Simulation summary

At the PBE+D3(BJ) level, Pt5S2Se8 (C2/m, No. 12) shows a cell length a of 20.34 Å, a cell length b of 3.729 Å, a lattice constant c of 8.069 Å, a mass per unit volume of 9.553 g cm⁻³, an average nearest-neighbour interatomic distance of 2.481 Å and a lattice parameter β (conventional cell) of 108.3 degrees.
According to DFT-r2SCAN, Ge substituting for Al in Be2Ir4GaAl (R-3m) (1 in 4) has a cell length a of 4.121 Å, a lattice constant c of 20.20 Å, an average distance from the dopant site to its 8 nearest neighbors of 2.510 Å and a change in average atomic volume of 0.205 %.
According to rev-vdW-DF2, a P atom occupying a S lattice site in PdSeS (Pca2_1, No. 29) (25% P doping) has a cell length a of 6.075 Å, a cell length b of 6.042 Å, a lattice constant c of 6.061 Å, an average distance from the dopant site to its 3 nearest neighbors of 2.378 Å and a change in average atomic volume of -8.257 %.
According to DFT-PBE, a sheet of Ga2SeS has a cell length a of 3.731 Å, a cell length b of 6.462 Å, an average nearest-neighbour interatomic distance of 2.437 Å, a z_max − z_min of the atomic positions of 4.751 Å and an average distance between Ga and its 4 nearest neighbours of 2.447 Å.
According to DFT-PBE, a La atom occupying a Ba lattice site in BaPt5 (P6/mmm, No. 191) (biaxial ε∥ = -1.5% on (0001), 16.7% La) has a cell length a of 5.520 Å, a lattice constant c of 4.408 Å, an average distance from the dopant site to its 18 nearest neighbors of 3.385 Å and a change in average atomic volume of 0.030 %.
At the DFT-PBE level, a Sn atom occupying an In lattice site in tetragonal LiInO2 (1/8 substitution) shows a cell length a of 4.371 Å, a lattice constant c of 9.707 Å, an average distance from the dopant site to its 6 nearest neighbors of 2.136 Å and a change in average atomic volume of 1.805 %.
According to rVV10, an As atom occupying a Se lattice site (site 1 of 2) in Ge4SSe2Te (Pm, No. 6) (1/8 substitution) has a cell length a of 4.554 Å, a cell length b of 3.934 Å, a lattice constant c of 11.42 Å, an average distance from the dopant site to its 3 nearest neighbors of 2.605 Å and a change in average atomic volume of -0.350 %.
According to DFT-PBEsol, a P atom occupying an O lattice site (site 1 of 3) in MoSn3O8 (Cmmm, No. 65) (12.5% P doping) has a cell length a of 7.511 Å, a cell length b of 6.771 Å, a lattice constant c of 6.586 Å, an average distance from the dopant site to its 3 nearest neighbors of 2.527 Å and a change in average atomic volume of 15.83 %.
At the DFT (LDA) level, Ti substituting for Ga (site 3 of 4) in Ga2AlN3 (P3m1) (1 in 16) shows a cell length a of 3.138 Å, a lattice constant c of 15.26 Å, an average distance from the dopant site to its 4 nearest neighbors of 1.957 Å and a change in average atomic volume of 0.593 %.
According to PBE+D3(BJ), HfZr2Se6 (P-31m) has a cell length a of 6.455 Å, a lattice constant c of 6.043 Å, a mass per unit volume of 6.357 g cm⁻³, an average nearest-neighbour interatomic distance of 2.671 Å and an average interlayer distance d of 6.043 Å.
At the DFT-PBEsol level, a Bi atom occupying a Ni lattice site in Ni4TiSiO8 (F-43m, No. 216) (1/8 substitution) shows a cell length a of 8.329 Å, an average distance from the dopant site to its 6 nearest neighbors of 2.300 Å and a change in average atomic volume of 6.758 %.
At the rev-vdW-DF2 level, Mo4S3Te5 (Pm, No. 6) shows a cell length a of 5.854 Å, a cell length b of 3.394 Å, a lattice constant c of 13.75 Å, a mass per unit volume of 6.800 g cm⁻³, an average nearest-neighbour interatomic distance of 2.542 Å and a lattice parameter β (conventional cell) of 92.25 degrees.
At the DFT-r2SCAN level, a C atom occupying a N lattice site (next to 3 Hf and 3 Zr) in HfZrN2 (C2/m, No. 12) (12.5% C doping) shows a cell length a of 10.73 Å, a cell length b of 3.228 Å, a lattice constant c of 5.610 Å, an average distance from the dopant site to its 6 nearest neighbors of 2.264 Å and a change in average atomic volume of 1.045 %.
According to DFT-PBEsol, a Zr atom occupying a Nb lattice site in Nb2CP MAX phase (1/16 substitution) has a cell length a of 3.273 Å, a lattice constant c of 11.56 Å, an average distance from the dopant site to its 3 nearest neighbors of 2.264 Å and a change in average atomic volume of 0.797 %.
At the DFT-r2SCAN level, an In atom occupying a Sn lattice site (site 1 of 2) in a sheet of TaSn3Se8 (1/6 substitution) shows a cell length a of 6.656 Å, a cell length b of 7.620 Å, a z_max − z_min of the atomic positions of 3.164 Å, an average distance from the dopant site to its 6 nearest neighbors of 2.777 Å and a ΔA_atom/A_atom of -0.290 %.
At the DFT-PBE level, a N atom occupying an O lattice site (site 1 of 4) in Ba2LaAg3O7 (Pmmm, No. 47) (7.14% N doping) shows a cell length a of 4.057 Å, a cell length b of 4.231 Å, a lattice constant c of 12.46 Å, an average distance from the dopant atom to the nearest neighboring atom of 2.004 Å and a change in average atomic volume of 0.141 %.
According to DFT-PBE, Ga2AlP3 (P3m1, No. 156) has a cell length a of 3.895 Å and a lattice constant c of 9.527 Å.
According to DFT-r2SCAN, S substituting for N (site 2 of 3) in HfZr3CN3 (R3m) (1 in 12) has a cell length a of 3.278 Å, a lattice constant c of 32.39 Å, an average distance from the dopant site to its 6 nearest neighbors of 2.507 Å and a change in average atomic volume of 3.018 %.
According to DFT-r2SCAN, a two-dimensional (2D) nanosheet of Pt2SeSTe2 has a cell length a of 3.809 Å, an average nearest-neighbour interatomic distance of 2.540 Å, a z_max − z_min of the atomic positions of 2.783 Å, an average distance between Se and its 3 nearest neighbours of 2.581 Å and an average distance between S and its 3 nearest neighbours of 2.482 Å.
At the DFT-PBE level, HfZrGe2O8 (I-4) shows a cell length a of 4.906 Å, a lattice constant c of 10.67 Å, a mass per unit volume of 7.022 g cm⁻³, an average nearest-neighbour interatomic distance of 1.854 Å and an average distance between Ge and its 4 nearest neighbours of 1.796 Å.
At the DFT-PBEsol level, a (010)-oriented film of TiSi (approximately 8 Å thick) shows a cell length a of 3.607 Å, a cell length b of 3.789 Å, an average nearest-neighbour interatomic distance of 2.617 Å and a z_max − z_min of the atomic positions of 6.159 Å.
At the DFT-r2SCAN level, a Zn atom occupying a Sn lattice site in Cu3Sn (P6_3/mmc, No. 194) (1/6 substitution) shows a cell length a of 5.442 Å, a lattice constant c of 4.273 Å, an average distance from the dopant site to its 12 nearest neighbors of 2.635 Å and a change in average atomic volume of -2.427 %.
At the DFT-PBEsol level, ZrNb3C4 (R-3m) shows a cell length a of 3.182 Å, a lattice constant c of 31.20 Å, a mass per unit volume of 7.613 g cm⁻³, an average nearest-neighbour interatomic distance of 2.242 Å and a minimum atomic pair distance r_min of 2.232 Å.
According to PBE+D3(BJ), an Al atom occupying a Sn lattice site in 2H-SnS2 (biaxial ε∥ = -2.4% on (0001), 11.1% Al) has a cell length a of 3.579 Å, a lattice constant c of 5.673 Å, an average distance from the dopant site to its 6 nearest neighbors of 2.435 Å and a change in average atomic volume of -4.104 %.